Relaxed structures from a DFT study of these cases:
- bulk tetragonal (P4mm) KNbO3; stress-free
- bulk fcc Pt; stress-free
- a shorted capacitor of tetragonal (P4mm) KNbO3 (001) between Pt(001) electrodes; 16 cation planes thick, ending in NbO2 below and KO above, fcc Pt strained to fit the film, abrupt single-domain model

They can include metastable forms, forms that only their symmetry keeps from distorting, and reference structures, such as a clean host or a free molecule. Many lattices were held, and may come from another functional. Learned potentials proposed many of the starting structures, and made any amorphous part.

A periodic stack of film and electrode (8 K, 8 Nb, 24 O and 10 Pt atoms), relaxed in r2SCAN+rVV10 with its third lattice vector free:
50
Lattice="3.9696 0 0 0 3.9696 0 0 -1.9848 42.799" pbc="T T T"
K 0 0 0.003
O 1.985 0 1.912
O 0 1.985 1.912
Nb 1.985 1.985 2.067
O 1.985 1.985 3.927
K 0 0 4.035
O 1.985 0 5.971
O 0 1.985 5.97
Nb 1.985 1.985 6.13
O 1.985 1.985 7.989
K 0 0 8.096
O 1.985 0 10.032
O 0 1.985 10.032
Nb 1.985 1.985 10.191
O 1.985 1.985 12.051
K 0 0 12.157
O 1.985 0 14.095
O 0 1.985 14.095
Nb 1.985 1.985 14.254
O 1.985 1.985 16.113
K 0 0 16.219
O 1.985 0 18.156
O 0 1.985 18.156
Nb 1.985 1.985 18.315
O 1.985 1.985 20.174
K 0 0 20.28
O 1.985 0 22.219
O 0 1.985 22.218
Nb 1.985 1.985 22.378
O 1.985 1.985 24.237
K 0 0 24.329
O 1.985 0 26.268
O 0 1.985 26.267
Nb 1.985 1.985 26.444
K 0 0 28.156
O 1.985 1.985 28.306
Pt 1.985 1.985 30.524
Pt 0 0 30.951
Pt 1.985 0 32.699
Pt 0 1.985 32.714
Pt 0 0 34.625
Pt 1.985 1.985 34.655
Pt 1.985 0 36.586
Pt 0 1.985 36.572
Pt 0 0 38.58
Pt 1.985 1.985 38.577
O 0 0 40.766
Nb 1.985 0 40.793
O 1.985 1.985 40.761
O 1.985 0 42.668

A periodic stack of film and electrode (8 K, 8 Nb, 24 O and 10 Pt atoms), relaxed in r2SCAN+rVV10 with its third lattice vector free:
50
Lattice="3.9696 0 0 0 3.9696 0 0 -1.9848 42.8239" pbc="T T T"
O 1.985 1.985 0
K 0 0 0.142
Nb 1.985 1.985 1.861
O 1.985 0 2.039
O 0 1.985 2.04
K 0 0 3.981
O 1.985 1.985 4.076
Nb 1.985 1.985 5.933
O 1.985 0 6.095
O 0 1.985 6.096
K 0 0 8.034
O 1.985 1.985 8.14
Nb 1.985 1.985 9.998
O 1.985 0 10.159
O 0 1.985 10.16
K 0 0 12.097
O 1.985 1.985 12.205
Nb 1.985 1.985 14.063
O 1.985 0 14.224
O 0 1.985 14.224
K 0 0 16.161
O 1.985 1.985 16.268
Nb 1.985 1.985 18.127
O 1.985 0 18.287
O 0 1.985 18.288
K 0 0 20.225
O 1.985 1.985 20.332
Nb 1.985 1.985 22.19
O 1.985 0 22.35
O 0 1.985 22.351
K 0 0 24.282
O 1.985 1.985 24.393
Nb 1.985 1.985 26.251
O 1.985 0 26.408
O 0 1.985 26.409
K 0 0 28.313
O 1.985 1.985 28.451
Nb 1.985 1.985 30.325
O 1.985 0 30.36
O 0 1.985 30.356
Pt 1.985 0 32.544
Pt 0 1.985 32.541
Pt 0 0 34.547
Pt 1.985 1.985 34.534
Pt 1.985 0 36.463
Pt 0 1.985 36.492
Pt 0 0 38.403
Pt 1.985 1.985 38.417
Pt 0 1.985 40.165
Pt 1.985 0 40.59
